First-principles data

HSE06 run on vacant O site near the boundary between Al2O3 and GaN(0001), 3.1 Å into the amorphous Al2O3 from interface 1, the Ga face, (0001), of GaN against Al2O3, at a site bonded to 3 Al, Fermi level at the VBM of GaN, against O2 molecules (remark: one site in one model; not converged with the cell's size; a lower structure may be missing; not checked against measurements) finished: defect formation energy in charge state +2 = 0.79 eV
HSE06 run on molecule of N2 occupying an interstice of a low-density amorphous InGaZnO4 network (mass density 4.75 g/cm³), at a site beside a void where it rests at charge 0 as an N2 molecule, with N bonded to no metal, and N bonded to Zn at 2.37 Å, Fermi level at the conduction band minimum, against N2 gas (remark: a learned potential made the glass; not checked against measurements; without dispersion; one site in one model) finished: formation energy in charge state 0 = -0.06 eV
r²SCAN+rVV10//rev-vdW-DF2 run on CHOH adsorbed on O-precovered Ru(0001) with 3.9 O atoms per nm², 1.02 nm² cell (remark: the same calculation in rev-vdW-DF2 missed its lab check on clean surfaces) finished: formation energy referenced to gas-phase CH4, H2O and H2 = 1.18 eV
r²SCAN+rVV10//rev-vdW-DF2 run on P adatom on Mo(321) (remark: the same calculation in rev-vdW-DF2 missed its lab check) finished: ΔE_form (ref. PH3(g) and H2(g)) = -2.86 eV
HISS run on N occupying the oxygen site in amorphous 3:2:1 In-Ga-Zn oxide, at an O site originally bonded to Ga at 1.88 Å, Zn at 2.15 Å, In at 2.17 Å, Ga at 2.25 Å, Fermi level at the conduction band minimum, against ½N2 and ½O2 (remark: a learned potential made the glass; not checked against measurements, and a related check on crystals missed; one site in one model) finished: formation energy in charge state +1 = 6.39 eV, formation energy in charge state -1 = 3.13 eV
r²SCAN+rVV10//rev-vdW-DF2 run on adsorbed Mo(NH3)I on β-phase Mo2N(001) with a mixed Mo–N termination (remark: the same calculation in rev-vdW-DF2 missed its lab check) finished: formation energy ΔEf with respect to solid molybdenum and gaseous HI, NH3 and H2 = -2.07 eV
DD-PBE0 run on one added water molecule (whole or as two hydroxyls) in amorphous In-Ga oxide (In:Ga = 3:1), at a site beside a void where it rests at charge 0 as two hydroxyls, with O bonded to Ga at 1.97 Å, In at 2.23 Å, In at 2.63 Å, and O bonded to Ga at 1.91 Å, In at 2.28 Å, Fermi level at the conduction band minimum, against water vapour (remark: a learned potential made the glass; not checked against measurements, and a related check on crystals missed; without dispersion; one site in one model) finished: formation energy in charge state 0 = -0.92 eV
rev-vdW-DF2 run on CH3C(CH2)N adsorbed on Si-terminated hexagonal MoSi2(10-11) (remark: this method missed its lab check) finished: formation energy referenced to gas-phase CH4, NH3 and H2 = 2.02 eV
r²SCAN+rVV10//rev-vdW-DF2 run on CH3C(O)CC(CH3)O* on Ir(211) (remark: the same calculation in rev-vdW-DF2 missed its lab check) finished: formation energy referenced to gas-phase CH4, H2O and H2 = 3.98 eV
r²SCAN+rVV10//rev-vdW-DF2 run on CH3NH* on NiSi(010) (Ni/Si termination, cell with b < a < c) (remark: the same calculation in rev-vdW-DF2 missed its lab check) finished: formation energy referenced to gas-phase CH4, NH3 and H2 = -0.24 eV
optB88-vdW//rev-vdW-DF2 run on CH3CH2CH2C adsorbed on Si-terminated ZrSi2(021) (axes c < a < b) (remark: the same calculation in rev-vdW-DF2 missed its lab check) finished: ΔE_form (ref. CH4(g) and H2(g)) = 2.52 eV
DD-PBE0 run on substitutional nitrogen impurity (N_O) in an amorphous oxide of In and Zn in the atomic ratio 5:1, at an O site originally bonded to Zn at 1.93 Å, In at 2.10 Å, In at 2.14 Å, Fermi level at the conduction band minimum, against ½N2 and ½O2 (remark: a learned potential made the glass; not checked against measurements, and a related check on crystals missed; a single hole may be bound too weakly; one site in one model) finished: formation energy in charge state 0 = 4.53 eV
HSE06 run on an O vacancy holding one H in amorphous In-Ga-Zn oxide (In:Ga:Zn = 2:1:1), mean over 5 sites with 3 In + 1 Zn around the site, Fermi level at the conduction band minimum, against ½O2 and ½H2 (remark: a learned potential made the glass; not checked against measurements; some of its traps are shallow in r2SCAN, and may ionise in a larger cell) finished: formation energy in charge state -1 = 4.75 eV
rev-vdW-DF2 run on CCHCHCCHC on CO-precovered Rh(111) (4.0 CO/nm²), 1.01 nm² cell (remark: this method missed its lab check on clean surfaces) finished: ΔE_form (ref. CH4(g) and H2(g)) = 6.19 eV, adsorption energy difference from the bare surface (positive if weaker) = 0.06 eV
rev-vdW-DF2 run on cyclo[C(CHC)CCCHCH] adsorbed on Al-terminated RuAl(100) (remark: this method missed its lab check) finished: ΔE_form (ref. CH4(g) and H2(g)) = 9.32 eV
HSE06 run on F at an interstitial site in amorphous In-Zn oxide (In:Zn = 1:1 at. ratio), at a site where it rests at charge -1 as a fluoride ion, with F bonded to In at 2.12 Å, Zn at 2.27 Å, Zn at 2.38 Å, Fermi level at the conduction band minimum, against ½F2 (remark: a learned potential made the glass; not checked against measurements; one site in one model) finished: formation energy in charge state -1 = -2.92 eV